{"compound": "rhombohedral HgMnSe2", "space_group": "R-3m", "system": "(11-20)-oriented surface, film thickness 5.0 Å", "method": "hybrid DFT (HSE06)", "theoretical band gap [eV]": 0.00}
{"compound": "monoclinic FeTeO3F", "space_group": "P2_1/c", "system": "(001)-oriented surface, film thickness 6.2 Å", "method": "DFT-PBEsol", "remark": "not the ground state", "theoretical band gap [eV]": 0.35}
{"compound": "Ti2MnRh2AuAl2", "space_group": "P-4m2", "method": "hybrid DFT (HSE06)", "theoretical band gap [eV]": 0.00}
{"compound": "SnLaBiPbO6", "space_group": "R3", "method": "rMS-RPBEl", "theoretical band gap [eV]": 1.94}
{"compound": "monoclinic Cd2MgSTe2", "space_group": "Cm", "system": "(010)-oriented surface, film thickness 6.6 Å", "method": "r2SCAN+D3(BJ)-ATM", "theoretical band gap [eV]": 2.40}
{"compound": "orthorhombic PtIrZr2Si2", "space_group": "Pmn2_1", "system": "(010)-oriented surface, film thickness 13.1 Å", "method": "HSEsol", "theoretical band gap [eV]": 0.00}
{"compound": "monoclinic Ti2K2O5", "space_group": "C2/m", "method": "DFT-PBEsol", "theoretical band gap [eV]": 3.32}
{"compound": "tetragonal Ni2Ti3", "space_group": "P4/mmm", "system": "(110)-oriented surface, film thickness 4.2 Å", "method": "hybrid DFT (HSE06)", "theoretical band gap [eV]": 0.00}
{"compound": "rhombohedral Al2CuNi", "space_group": "R3m", "system": "(11-20)-oriented surface, film thickness 8.2 Å", "method": "r2SCAN+rVV10", "theoretical band gap [eV]": 0.00}
{"compound": "orthorhombic GeSi3C3Sn", "space_group": "Amm2", "system": "(010)-oriented surface, film thickness 17.2 Å", "method": "hybrid DFT (HSE06)", "theoretical band gap [eV]": 0.00}
{"compound": "tetragonal Ru3Nb2Ti", "space_group": "P4/mmm", "method": "hybrid DFT (HSE06)", "theoretical band gap [eV]": 0.00}
{"compound": "orthorhombic Hg2MgSe3", "space_group": "Imm2", "method": "hybrid DFT (HSE06)", "theoretical band gap [eV]": 0.93}
{"compound": "tetragonal GaO", "space_group": "P4_12_12", "system": "(001)-oriented surface, film thickness 9.0 Å", "method": "HSEsol", "theoretical band gap [eV]": 0.00}
{"compound": "MgAu7Al2", "space_group": "I4/mmm", "method": "hybrid DFT (HSE06)", "theoretical band gap [eV]": 0.00}
{"compound": "tetragonal NbTa4Ge3", "space_group": "I4/mcm", "method": "DFT (r2SCAN)", "theoretical band gap [eV]": 0.00}
{"compound": "Au6InSn3", "space_group": "Cmc21", "method": "DFT (r2SCAN)", "theoretical band gap [eV]": 0.00}
{"compound": "orthorhombic Sn2BaO3", "space_group": "Cmcm", "method": "HSEsol", "theoretical band gap [eV]": 1.29}
{"compound": "orthorhombic Ag3AsS4", "space_group": "Pmn2_1", "system": "(100)-oriented surface, film thickness 11.6 Å", "method": "hybrid DFT (HSE06)", "theoretical band gap [eV]": 2.28}
{"compound": "cubic Mo3Ta", "space_group": "Fm-3m", "system": "(110)-oriented surface, film thickness 11.2 Å", "method": "hybrid DFT (HSE06)", "theoretical band gap [eV]": 0.00}
{"compound": "tetragonal Hg4BeTe5", "space_group": "I-4", "method": "hybrid DFT (HSE06)", "theoretical band gap [eV]": 0.68}
{"compound": "trigonal Mg2SeI2", "space_group": "P-3m1", "system": "nanosheet, 1-layer", "method": "SCAN+rVV10", "theoretical band gap [eV]": 3.19}
{"compound": "hexagonal NbTiZr2N4", "space_group": "P-6m2", "system": "(11-20)-oriented surface, film thickness 4.6 Å", "method": "hybrid DFT (HSE06)", "theoretical band gap [eV]": 0.00}
{"compound": "monoclinic RhAsP", "space_group": "P2_1", "system": "(001)-oriented surface, film thickness 13.7 Å", "method": "HSE12", "theoretical band gap [eV]": 0.00}
{"compound": "monoclinic CoTeI", "space_group": "C2/m", "system": "nanosheet, 2 monolayers", "method": "HSEsol", "theoretical band gap [eV]": 1.35}